With r2SCAN+rVV10, we obtain for face-centered cubic Al (111) deposited on cubic RhSi (100) a work of separation of 2.64 J/m², a shortest distance across of 2.46 Å and a contact potential of -0.545 eV.
With r2SCAN+rVV10, we obtain for P2/c Lu2WO6(001) on Ama2 Sr2GeSe4(010) a work of separation of 0.961 J/m², a shortest distance across of 2.31 Å and an interface dipole of 0.940 eV.
Calculations on cubic HfN (100) deposited on orthorhombic LaAsTe (001) with r2SCAN+rVV10 (remark: this method failed a lab check: work of separation) yield a work of separation of 1.19 J/m².
Calculations on C49 HfGe₂ (010) deposited on body-centered cubic W (110) with r2SCAN+rVV10 yield a work of separation of 4.52 J/m², a shortest distance across of 2.56 Å and a contact potential of -1.11 eV.
With r2SCAN+rVV10, we obtain for cubic BP (100) deposited on cubic BaS (100) a work of separation of 1.63 J/m², a shortest distance across of 1.86 Å and an interface dipole of 2.55 eV.
Calculations on I41/amd Sn(110) on P63/mmc Ti2InN(0001) with r2SCAN+rVV10 yield a work of separation of 3.10 J/m², a shortest distance across of 2.75 Å and a contact potential of -0.333 eV.
Calculations on F-43m InAs(110) on Pm-3m SrZrO3(110) with r2SCAN+rVV10 yield a work of separation of 1.26 J/m², a shortest distance across of 2.13 Å and an interface dipole of 1.05 eV.
Calculations on cubic HfN (100) deposited on trigonal ZrSe₂ (0001) with r2SCAN+rVV10 (remark: this method failed a lab check: work of separation) yield a work of separation of 1.64 J/m².
Calculations on hexagonal BN (0001) deposited on cubic BAs (110), coincidence cell 3 with r2SCAN+rVV10 yield a work of separation of 0.294 J/m², a shortest distance across of 3.39 Å and an interface dipole of -0.261 eV.
Calculations on pyroxene-type BiGaO₃ (001) deposited on orthorhombic Bi₂TeO₆ (010) with r2SCAN+rVV10 yield a work of separation of 1.53 J/m², a shortest distance across of 1.97 Å and an interface dipole of 0.334 eV.
With r2SCAN+rVV10, we obtain for tetragonal Sn (100) deposited on monoclinic Ir₄Si₅ (001) a work of separation of 1.88 J/m², a shortest distance across of 2.70 Å and a contact potential of -0.698 eV.
With r2SCAN+rVV10, we obtain for cubic HfO₂ (111) deposited on rhombohedral Bi₂Te₂S (0001) a work of separation of 0.386 J/m², a shortest distance across of 2.95 Å and an interface dipole of 0.216 eV.
With r2SCAN+rVV10, we obtain for rhombohedral KPrO₂ (101̄4) deposited on monoclinic BiVO₄ (010) a work of separation of 1.06 J/m², a shortest distance across of 2.11 Å and an interface dipole of -2.45 eV.
Calculations on face-centered cubic Al (111) deposited on cubic CoSi₂ (111) with r2SCAN+rVV10 yield a work of separation of 2.20 J/m², a shortest distance across of 2.45 Å and a contact potential of -1.07 eV.
With r2SCAN+rVV10, we obtain for P63/mmc WS2(0001) on P63mc AlN(11-20), fit 3 a work of separation of 0.372 J/m², a shortest distance across of 2.94 Å and an interface dipole of -0.288 eV.
With r2SCAN+rVV10, we obtain for 3C-Ag (111) deposited on tetragonal Nb₅Si₃ (110) a work of separation of 2.72 J/m², a shortest distance across of 2.62 Å and a contact potential of 0.431 eV.
With r2SCAN+rVV10, we obtain for P63/mmc MoSe2(0001) on F-43m BeSe(110) a work of separation of 0.232 J/m², a shortest distance across of 3.47 Å and an interface dipole of 0.0665 eV.
With r2SCAN+rVV10, we obtain for hexagonal MgTe (112̄0) deposited on tetragonal Ba₂ZnN₂ (110) a work of separation of 0.848 J/m², a shortest distance across of 2.08 Å and an interface dipole of 2.92 eV.
Calculations on body-centered cubic Ta (111) deposited on hexagonal YSi₂ (112̄0) with r2SCAN+rVV10 yield a work of separation of 3.30 J/m², a shortest distance across of 2.64 Å and a contact potential of 0.117 eV.
With r2SCAN+rVV10, we obtain for face-centered cubic Pt (111) deposited on rutile-type RuO₂ (110), coincidence cell 3 a work of separation of 1.83 J/m², a shortest distance across of 2.00 Å and a contact potential of 0.366 eV.
With r2SCAN+rVV10, we obtain for P4/nmm PrOI(001) on I-42d CuGaSe2(110) a work of separation of 0.211 J/m², a shortest distance across of 3.70 Å and an interface dipole of -0.120 eV.
With r2SCAN+rVV10, we obtain for cubic Rb₂PtCl₆ (111) deposited on cubic Ge (111) a work of separation of 0.617 J/m², a shortest distance across of 2.25 Å and an interface dipole of 0.213 eV.
Calculations on cubic AlP (110) deposited on rhombohedral KLaO₂ (0001), coincidence cell 4 with r2SCAN+rVV10 yield a work of separation of 0.252 J/m², a shortest distance across of 3.29 Å and an interface dipole of 2.56 eV.
With r2SCAN+rVV10, we obtain for spinel ZnRh₂O₄ (100) deposited on tetragonal SrHBr (001) a work of separation of 1.09 J/m², a shortest distance across of 2.44 Å and an interface dipole of 0.207 eV.
Calculations on D019 Ti₃Al (0001) deposited on orthorhombic perovskite BaTiO₃ (100) with r2SCAN+rVV10 (remark: this method failed a lab check: work of separation) yield a work of separation of 2.71 J/m².
Calculations on Pnma NdGaO3(001) on I-42d CuInS2(110) with r2SCAN+rVV10 yield a work of separation of 1.33 J/m², a shortest distance across of 2.14 Å and an interface dipole of -0.491 eV.
With r2SCAN+rVV10, we obtain for tetragonal MgF₂ (101) deposited on hexagonal MoS₂ (0001) a work of separation of 0.284 J/m², a shortest distance across of 3.00 Å and an interface dipole of 0.190 eV.
With r2SCAN+rVV10, we obtain for tetragonal Ba₂SnO₄ (001) deposited on hexagonal MoTe₂ (0001) a work of separation of 0.389 J/m², a shortest distance across of 3.58 Å and an interface dipole of -0.598 eV.
Calculations on B2 SmRh (100) deposited on monoclinic Gd₃BiO₃ (201̄) with r2SCAN+rVV10 (remark: this method failed a lab check: work of separation) yield a work of separation of 2.85 J/m².
Calculations on cubic ZrN (100) deposited on cubic RuAl (100) with r2SCAN+rVV10 yield a work of separation of 4.20 J/m², a shortest distance across of 2.20 Å and a contact potential of -2.19 eV.
With r2SCAN+rVV10, we obtain for Fm-3m HfO2(111) on P63mc ZnO(0001)A, fit 2 a work of separation of 2.06 J/m², a shortest distance across of 1.94 Å and an interface dipole of -0.675 eV.
With r2SCAN+rVV10, we obtain for cubic YH₂ (111) deposited on hexagonal Mg (0001) a work of separation of 1.00 J/m², a shortest distance across of 2.13 Å and a contact potential of -0.932 eV.